Formula; Space group; Functional; Remark; Result
Co₂La₃Zn₉; Immm, No. 71; r²SCAN; -; "3d-projected electron count per Zn site in the occupied bands 10; centre of gravity of the occupied Zn 3d states with respect to the Fermi energy -7.38 eV"
Pb₃Yb₅; P6₃/mcm, No. 193; r²SCAN; -; magnetic moment 0.16 μB/atom
NdYbS3; Cmcm; r²SCAN; 4f levels left out; computed band gap including spin-orbit coupling 0.00 eV
AgPtZn₆; P-6m2, No. 187; r²SCAN; -; computed band gap including spin-orbit coupling 0.00 eV
Rb₂S₄UY; P2/m, No. 10; r2SCAN+rVV10; -; "mean Bader atomic volume of rubidium 27.4 Å³; mean Bader atomic volume of yttrium 14.9 Å³; mean Bader atomic volume of uranium 21.6 Å³; mean Bader atomic volume of sulfur 32.7 Å³"
BiMgO2F; P4mm; r²SCAN; -; "computed hydrostatic deformation potential of the gap (dE_g/dlnV) 0.73 eV; computed dE_g^dir/d ln V 1.36 eV"
AuIn₃Mg₃Rh₂; P-62m, No. 189; r²SCAN; -; DOS at EF with SOC 0.42 per eV per atom
Mg₃Pt₂; Immm, No. 71; r²SCAN; -; "average Mg Bader charge 1.57 e; average Pt Bader charge -2.36 e"
Cl₈NaPb₂Sc; P2/m, No. 10; r2SCAN+rVV10; -; V/N 28.0 Å³/atom
Y2Ti2Si2C; I4/mmm; r²SCAN; -; "real part of the dielectric function at 633 nm 6.6; Im(ε) at 633 nm 20"
HgO₁₄P₄V₂; P-1, No. 2; r2SCAN+U; -; "n-type DOS effective mass 1.1 m₀; effective density of states for electrons at T = 300 K 3e+19 per cm³; energy difference from the first conduction band to the next with the same spin 1.33 eV; separation between the spin-up and spin-down conduction band minima 0.10 eV; hole effective mass mp* 22 m₀; density of states effective mass of holes 11 m₀"
Cl₈CsPuRb₂; P2/m, No. 10; r2SCAN+rVV10 shifted to the HSE06 gap; -; "refractive index along the a axis at 589 nm 1.63; nb(589 nm) 1.66; refractive index at 589 nm normal to the ab plane 1.85"
Cl₄FInK₂; P4/mmm, No. 123; r2SCAN+rVV10; -; "3p-projected electron count per K site in the occupied bands 6.0; DOS-weighted average of E − E_VBM over occupied K 3p states -11.35 eV; 5s-projected electron count per In site in the occupied bands 0.7; DOS-weighted average of E − E_VBM over occupied In 5s states -5.78 eV; 5p-projected electron count per In site in the occupied bands 0.8; DOS-weighted average of E − E_VBM over occupied In 5p states -2.66 eV"
Ca2Y3NpN6; C2/m; r²SCAN; -; magnetic moment 0.00 μB/atom
In₂La₃Sc; Cmmm, No. 65; r²SCAN; -; V/N 30.7 Å³/atom
H₆IrNa₃; Pnma, No. 62; r²SCAN; -; "elastic constant C11 60.7 GPa; elastic constant C12 6.3 GPa; elastic constant C13 22.1 GPa; elastic constant C22 68.7 GPa; elastic constant C23 19.2 GPa; elastic constant C33 60.9 GPa"